Calculated properties

## Si(100)-(2×1) surface with one NH<sub>2</sub> and one H per dimer and all NH<sub>2</sub> groups aligned on one side of the row, reaction Si-H* + RuO4 → Si-(RuO4·H)*, lateral cell area 1.18 nm², under 10 Pa of gas
transition-state theory on HSE06-D3(BJ)//r2SCAN+rVV10 results
remark: r2SCAN+rVV10 missed its lab check on sticking probabilities; a lower path may exist; a lower, reacted state exists; its electronic state is in doubt
log10 of the backward rate constant (s⁻¹) at 250 °C: -25.8
log10 of the reaction probability at 250 °C: 0.0

## Cu (110), bare, reaction C4H9S* → C4H8 + SH* at a full inhibitor layer of butanethiol (bound by BuSH → C4H9S* + ½ H2; 5.6 per nm²), A = 1.08 nm² per cell
transition-state theory on rev-vdW-DF2//r2SCAN+rVV10 results
remark: r2SCAN+rVV10 missed its lab check on layers' densities and losses; a surface atom is also pulled from its site; other bonds change too; with estimated vibrations
log10 of the backward rate constant (s⁻¹) at 250 °C: 7.6
Arrhenius activation energy of the gaseous product's desorption step, 250 °C: 0.45 eV
log10 of the rate coefficient for desorption of the gaseous product in s⁻¹ at 250 °C: 12.8

## a-Al<sub>2</sub>O<sub>3</sub> with an OH site density of 7.2 sites/nm², reaction [C6H5N]H* + MoO2(acac)2 → [C6H5N]MoO2(acac)* + Hacac (MoO2(acac)2 = bis(acetylacetonato)dioxomolybdenum) at a full inhibitor layer of aniline (bound by aniline + OH* → C6H6N* + H2O; 4.5 per nm²), less one molecule per cell,, lateral cell area 1.11 nm², under 10 Pa of gas
transition-state theory on r2SCAN+rVV10 results
remark: not checked against measurements; one patch of a glass that a learned potential made; the slab has a lower form; with estimated vibrations
log10 of the backward rate constant (s⁻¹) at 250 °C: -0.2
log10 of the reaction probability at 250 °C: -15.2

## bare (100) face of TiN, reaction C4H12NSi* → CH3* + C3H9NSi* at a full inhibitor layer of bis(dimethylamino)dimethylsilane (bound by SiMe2(NMe2)2 → SiC4H12N* + C2H6N*; 1.1 per nm²), A = 1.78 nm² per cell
transition-state theory on rev-vdW-DF2//r2SCAN+rVV10 results
remark: r2SCAN+rVV10 missed its lab check on layers' densities and losses; the products may lie far above their lowest places; with estimated vibrations
log10 of the backward rate constant (s⁻¹) at 250 °C: 10.7